Calculated properties

r2SCAN meta-GGA gives ErNi6Pt24Pb in P4/mmm a cell volume per atom of 15.1 Å^3/atom. r2SCAN meta-GGA gives Ba2TaN3 in C2/c a calculated band gap of 2.38 eV. r2SCAN+rVV10 predicts that RaHfTe<sub>3</sub> in Pnma, orthorhombic (elements: metals) has a minimum swap energy ΔE<sub>swap</sub> over pairs of unlike atoms of 3.20 eV. r2SCAN meta-GGA gives SrY2Sc2Si2S in P4/mmm (remark: the magnetic order is undecided) a highest magnetic moment on any atom of 0.22 μB, a μ<sub>0M</sub> of 0.07 T, an absolute spin polarisation at the Fermi level of 51 % and a magnetic energy difference ΔE = E<sub>other</sub> − E<sub>FM</sub> (lowest-energy other order) of 2.9 meV per magnetic atom. r2SCAN+rVV10 gives NaLiSc<sub>2</sub>Te<sub>4</sub> in Cccm, orthorhombic a net spin moment of 0.00 μ_B/atom. r2SCAN+rVV10 predicts that LiBi<sub>4</sub>S<sub>7</sub> in C2/m, monoclinic has a cell volume per atom of 24.0 Å^3/atom. r2SCAN meta-GGA predicts that TcSi<sub>15</sub>N<sub>31</sub>F in R3, rhombohedral (remark: the magnetic order is undecided) has a net spin moment of 0.06 μ_B/atom. HSE06 hybrid DFT gives La<sub>2</sub>InSbN<sub>2</sub> in R3m, rhombohedral (elements: In and Sb) a lowest In–Sb antisite pair formation energy of 1.96 eV. r2SCAN+rVV10 predicts that the (11-26) facet of CaYSi<sub>2</sub>Te<sub>6</sub> in P312, trigonal has an E<sub>vac</sub> − E<sub>F</sub> of 5.77 eV. r2SCAN meta-GGA predicts that Fe<sub>6</sub>Co<sub>4</sub>AuGa in P4/mmm, tetragonal has a modulus of elasticity in shear of 77 GPa and a tensile modulus of 202 GPa. r2SCAN meta-GGA predicts that Zr<sub>6</sub>Pd<sub>16</sub>Ga<sub>7</sub> in Fm-3m, cubic has a calculated band gap of 0.00 eV. r2SCAN meta-GGA gives the (100) surface of LaY3Hf2Ta2N10 in Pm a γ<sub>surf</sub> of 1.63 J m⁻². r2SCAN meta-GGA gives the (20-25) facet of Y<sub>2</sub>WIr<sub>3</sub> in R-3m, rhombohedral an E<sub>vac</sub> − E<sub>F</sub> of 3.41 eV. r2SCAN meta-GGA predicts that NbCoNi<sub>14</sub>Cu<sub>14</sub>H<sub>16</sub> in P4, tetragonal has an enthalpy of formation of 0.01 eV atom⁻¹. r2SCAN meta-GGA gives Li<sub>2</sub>Zr<sub>3</sub>N<sub>4</sub> in R3m, rhombohedral an enthalpy of formation of -1.57 eV atom⁻¹. r2SCAN meta-GGA predicts that ZnGa2GeP4 in I-42m has a volumetric mass density of 4.15 g/cm^3, a formation energy with respect to competing phases of 1 meV per atom and a cohesive energy (E<sub>coh</sub>) of 3.48 eV atom⁻¹. r2SCAN meta-GGA gives the (110) facet of CuMg<sub>2</sub>AlTe<sub>4</sub> in I-4, tetragonal a γ<sub>surf</sub> of 0.60 J m⁻². r2SCAN meta-GGA gives Fe<sub>2</sub>Co in P-3m1, trigonal a cell volume per atom of 11.5 Å^3/atom. DFT-LDA gives Ta<sub>7</sub>PtB<sub>8</sub> in Pmmn, orthorhombic (compare: mixture) a volume in the local-density approximation of 10.75 Å^3/atom and a formation energy in the local density approximation of -0.826 eV atom⁻¹. r2SCAN meta-GGA gives CeGdO<sub>3</sub>F in Cmme, orthorhombic a volumetric mass density of 7.41 g/cm^3, a formation energy with respect to competing phases of 88 meV per atom and a cohesive energy (E<sub>coh</sub>) of 6.72 eV atom⁻¹. r2SCAN+rVV10 gives Ag<sub>12</sub>Cd<sub>6</sub>Sn<sub>4</sub>TaMoTe<sub>12</sub>Se<sub>12</sub> in C2, monoclinic a modulus of elasticity in shear of 11 GPa and a tensile modulus of 30 GPa. r2SCAN meta-GGA predicts that NiIr<sub>3</sub>Pt<sub>3</sub>Au<sub>3</sub> in R-3m, rhombohedral has a highest magnetic moment on any atom of 1.13 μB, a μ<sub>0M</sub> of 0.00 T, an absolute spin polarisation at the Fermi level of 0.00 % and a magnetic energy difference ΔE = E<sub>other</sub> − E<sub>FM</sub> (lowest-energy other order) of -20 meV per magnetic atom. r2SCAN meta-GGA gives the (100) facet of Rb<sub>2</sub>CaSiO<sub>4</sub> in I-4, tetragonal a γ<sub>surf</sub> of 0.64 J m⁻². r2SCAN meta-GGA gives Hf<sub>3</sub>Ni<sub>3</sub>Sb<sub>4</sub> in I-43d, cubic an enthalpy of formation of -0.60 eV atom⁻¹.